First-principles data

Ag2RhBr6 [P-31m]
functional: rVV10
remark: without LO-TO splitting
highest optical phonon frequency at Γ: 226 cm-1

ordered PbS0.8Se0.2 [I4/m]
functional: PBEsol
remark: without LO-TO splitting
highest optical phonon frequency at Γ: 204 cm-1

Mn3Fe4Co2Ni [Pmmm]
functional: PBEsol
remark: doubtful; without LO-TO splitting
highest optical phonon frequency at Γ: 287 cm-1

LaPdAuGe2 [P4/nmm]
functional: PET-MAD-S 1.6 (machine-learned potential)
remark: without LO-TO splitting
highest optical phonon frequency at Γ: 225 cm-1

Ba5Sr4 [I4/mmm]
functional: PET-MAD-S 1.6 (machine-learned potential)
remark: without LO-TO splitting
highest optical phonon frequency at Γ: 88 cm-1

Nb2VWC3 [R3m]
functional: PET-MAD-S 1.6 (machine-learned potential)
remark: without LO-TO splitting
highest optical phonon frequency at Γ: 637 cm-1

Y5Ir4Ni [P4/mmm]
functional: PBEsol
remark: without LO-TO splitting
highest optical phonon frequency at Γ: 218 cm-1

Mg2LaInSi [I4mm]
functional: PBEsol
remark: without LO-TO splitting
highest optical phonon frequency at Γ: 308 cm-1

Ti2PtNi2 [P4/mbm]
functional: PET-OMat-S (machine-learned potential)
remark: without LO-TO splitting
highest optical phonon frequency at Γ: 297 cm-1

K6AsBi [P-6m2]
functional: PBEsol
remark: without LO-TO splitting
highest optical phonon frequency at Γ: 138 cm-1

TaV5C4 [C2/m]
functional: MACE-MPA-0 (machine-learned potential)
remark: without LO-TO splitting
highest optical phonon frequency at Γ: 723 cm-1

Y2Pd2Ga [P4/mbm]
functional: PET-OMAD-S (machine-learned potential)
remark: without LO-TO splitting
highest optical phonon frequency at Γ: 198 cm-1

Y3Ge2 [P4/mbm]
functional: SevenNet-l3i5 (machine-learned potential)
remark: without LO-TO splitting
highest optical phonon frequency at Γ: 192 cm-1

CoAl3 [P-3m1]
functional: EAM (force field)
remark: without LO-TO splitting
highest optical phonon frequency at Γ: 365 cm-1

Ca3Ga2Ge2 [Immm]
functional: PBEsol
remark: without LO-TO splitting
highest optical phonon frequency at Γ: 274 cm-1

Ba3Cu4Sb4 [C2/m]
functional: PBEsol
remark: without LO-TO splitting
highest optical phonon frequency at Γ: 207 cm-1

YNi2Cu4 [I4/mmm]
functional: PBEsol
remark: without LO-TO splitting
highest optical phonon frequency at Γ: 293 cm-1

ZrTaRu [I4mm]
functional: MACE-MPA-0 (machine-learned potential)
remark: without LO-TO splitting
highest optical phonon frequency at Γ: 215 cm-1

TaPtAl [F-43m]
functional: PET-OMat-S (machine-learned potential)
remark: without LO-TO splitting
highest optical phonon frequency at Γ: 284 cm-1

Hf2SSe3 [Pmn21]
functional: PET-OMAD-S+D3(BJ) (machine-learned potential)
remark: without LO-TO splitting
highest optical phonon frequency at Γ: 302 cm-1

Au8CuGe2 [C2/m]
functional: PET-OMat-S (machine-learned potential)
remark: without LO-TO splitting
highest optical phonon frequency at Γ: 161 cm-1

MgSc4C2S [P-6m2]
functional: PET-OMat-S (machine-learned potential)
remark: without LO-TO splitting
highest optical phonon frequency at Γ: 511 cm-1

Ga3Al2N3P2 [R3m]
functional: PBEsol
remark: without LO-TO splitting
highest optical phonon frequency at Γ: 692 cm-1

Cd2ZnS2Te [Imm2]
functional: PBEsol
remark: without LO-TO splitting
highest optical phonon frequency at Γ: 279 cm-1

MgPb2SSe2 [Imm2]
functional: PBEsol
remark: without LO-TO splitting
highest optical phonon frequency at Γ: 218 cm-1

Sr3Pt4Ge2 [C2/m]
functional: PET-MAD-S 1.6 (machine-learned potential)
remark: without LO-TO splitting
highest optical phonon frequency at Γ: 241 cm-1

LiScI4 [C2/m]
functional: PET-MAD-S 1.6+D3(BJ) (machine-learned potential)
remark: without LO-TO splitting
highest optical phonon frequency at Γ: 280 cm-1

Sr3Zn2Sn4 [C2/m]
functional: PBEsol
remark: without LO-TO splitting
highest optical phonon frequency at Γ: 167 cm-1

Pd2Ni3 [R-3m]
functional: PBEsol
remark: without LO-TO splitting
highest optical phonon frequency at Γ: 292 cm-1

Mg5Pt3 [I4/mcm]
functional: PBEsol
remark: without LO-TO splitting
highest optical phonon frequency at Γ: 442 cm-1

ZrAu2Al [P6_3/mmc]
functional: PBEsol
remark: without LO-TO splitting
highest optical phonon frequency at Γ: 289 cm-1

MnFe3Co [Cm]
functional: r2SCAN
remark: doubtful; without LO-TO splitting
highest optical phonon frequency at Γ: 285 cm-1